Within r2SCAN, orthorhombic Y₆IrHg₅ [Immm] is found to have a volume of 24 Å³ per atom.
Within r2SCAN, the (101̄) surface of monoclinic HgIn₄Te₃ [P2/c] is found to have a work function of 4.3 eV.
Within Boltzmann equation in r2SCAN, monoclinic Sr₅CaO₆ [C2/m] is found to have a ratio of the best direction's lattice thermal conductivity to the worst's at 300 K by the Boltzmann equation in r2SCAN of 1.17, a lattice thermal conductivity in its worst direction at 300 K by the Boltzmann equation in r2SCAN of 6.05 W/(m K), a mean width of the phonons, as a share of their frequency, in r2SCAN at 300 K of 3.1 % and a mean lattice thermal conductivity at 300 K by the Boltzmann equation in r2SCAN of 6.62 W/(m K).
Within r2SCAN+rVV10, tetragonal Ag₂CuAsTe₄ [I4̄] is found to have a net magnetic moment of 0.0 μB per atom.
Within r2SCAN, D023 Pd₃In is found to have a root-mean-square Fermi velocity of 6.35 10⁵ m/s, a plasma frequency along a of 3.31 eV, a plasma frequency along b of 3.31 eV and a plasma frequency along c of 3.15 eV.
Within r2SCAN+rVV10, orthorhombic ordered Mg₀.₅Cd₀.₅Se [Pna2₁] is found to have a density of 4.50 g/cm³, an energy above competing phases of 11 meV/atom and a cohesive energy of 3.23 eV/atom.
Within Boltzmann equation in r2SCAN, cubic ordered MgTe₀.₂₅Se₀.₇₅ [P4̄3m] (temperature: 300) is found to have a mean lattice thermal conductivity in r2SCAN at 300 K of 14.84 W/(m K), a lattice thermal conductivity in its worst direction at 300 K by the Boltzmann equation in r2SCAN of 14.84 W/(m K), a ratio of the best direction's lattice thermal conductivity to the worst's at 300 K by the Boltzmann equation in r2SCAN of 1.00, a mean width of the phonons, as a share of their frequency, at 300 K by the Boltzmann equation in r2SCAN of 0.70 % and a share of the lattice thermal conductivity that is tunnelling between modes at 300 K by the Boltzmann equation in r2SCAN of 1.00 %.
monoclinic ScTiN₂ [C2/m] was studied in r2SCAN, where its bulk modulus equals 250 GPa.
Within Boltzmann equation in r2SCAN, sellaite (MgF₂) is found to have a share of the lattice thermal conductivity that is tunnelling between modes at 300 K by the Boltzmann equation in r2SCAN of 1.75 %, a ratio of the best direction's lattice thermal conductivity to the worst's at 300 K by the Boltzmann equation in r2SCAN of 1.60, a lattice thermal conductivity in its worst direction at 300 K by the Boltzmann equation in r2SCAN of 18.68 W/(m K), a mean width of the phonons, as a share of their frequency, at 300 K by the Boltzmann equation in r2SCAN of 1.17 % and a mean lattice thermal conductivity in r2SCAN at 300 K of 22.4 W/(m K). When it is measured, the thermal conductivity is 14.7 W/(m K) (polycrystal, hot-pressed).
tetragonal SrMg₆MnO₈ [P4/mmm] was studied in r2SCAN+U, where its shear modulus equals 98 GPa and its Young's modulus equals 239 GPa.
orthorhombic Rb₃Ga₂As₂ [Immm] was studied in HSE06, where its bulk modulus in HSE06 equals 23 GPa, its shear modulus in HSE06 equals 12 GPa and its Young's modulus in HSE06 equals 30 GPa.
tetragonal Mg₂Pd₃Sb₄ [I4/mmm] was studied in r2SCAN, where its net magnetic moment equals 0.0 μB per atom.
Within r2SCAN, LaGeBO5 [P31] is found to have a formation energy of -2.8 eV per atom.
rhombohedral Mn₆Co₆Ga₃Ge [R3̄m] was studied in r2SCAN (remark: the magnetic order is undecided), where its largest atomic moment equals 3.35 μB, its magnetisation equals 0.72 T, its size of the spin polarisation at Fermi level equals 40 % and its lead of parallel spins over the best other order equals -86 meV per magnetic atom.
tetragonal Tc₈Co [I4/mmm] was studied in r2SCAN, where its largest atomic moment equals 1.57 μB, its magnetisation equals 0.00 T, its size of the spin polarisation at Fermi level equals 0.00 % and its lead of parallel spins over the best other order equals -31 meV per magnetic atom.
orthorhombic ordered MgTe₀.₇₅S₀.₂₅ [Pmm2] was studied in r2SCAN+rVV10, where its lattice thermal conductivity along a at 300 K by the Boltzmann equation in r2SCAN equals 9.53 W/(m K), its lattice thermal conductivity along b at 300 K by the Boltzmann equation in r2SCAN equals 7.23 W/(m K), its lattice thermal conductivity along c at 300 K by the Boltzmann equation in r2SCAN equals 6.97 W/(m K), its free path beyond which half of the heat is carried at 300 K by the Boltzmann equation in r2SCAN equals 91.9 nm, its mean lattice thermal conductivity with one isotope of each element at 300 K by the Boltzmann equation in r2SCAN equals 8.26 W/(m K) and its share of the heat-carrying phonons' scattering that is by four-phonon collisions at 300 K by the Boltzmann equation in r2SCAN equals 13.8 %.
zincblende AlP was studied in r2SCAN, Reuss's bound at 300 K, where its Reuss bulk modulus at 300 K by r2SCAN equals 88.7 GPa. When it is measured, the bulk modulus is 95 GPa.
cubic Nb₃Sb₂Te₅ [I4̄3m] was studied in r2SCAN, where its formation energy equals -0.5 eV per atom.
Within r2SCAN, A15 V₃Ge is found to have a spin polarisation of the current, negative for the minority spin of -17 %, a lowest plasma frequency of any direction of 3.52 eV, a highest plasma frequency of any direction of 3.52 eV, a resistivity times mean free path of 9.5 10⁻¹⁶ Ω m², a resistivity times mean free path, along the best axis of 9.5 10⁻¹⁶ Ω m² and a resistivity times mean free path, along the worst axis of 9.5 10⁻¹⁶ Ω m².
Ti₂ZnC MAX phase was studied in anisotropic Eliashberg theory in r2SCAN, where its superconducting temperature by anisotropic Eliashberg theory in r2SCAN, with any correction for spin-orbit coupling equals 1.3 K.
Within r2SCAN, the (103) surface of Ca2PdGa7 [P-4m2] is found to have a surface energy of 0.9 J/m².
Within r2SCAN, orthorhombic Y₂Cu₂Hg [Cmmm] is found to have a net magnetic moment of 0.0 μB per atom.
tetragonal Pt₅ZnGe [P4/mmm] was studied in r2SCAN, where its root-mean-square Fermi velocity equals 5.31 10⁵ m/s, its plasma frequency along a equals 5.50 eV, its plasma frequency along b equals 5.50 eV and its plasma frequency along c equals 4.79 eV.
Zr2Ti2C3 [C2/m] was studied in r2SCAN with the coupling to phonons, where its Sommerfeld coefficient γ in r2SCAN, with any correction for spin-orbit coupling equals 7.89 mJ/(mol K²).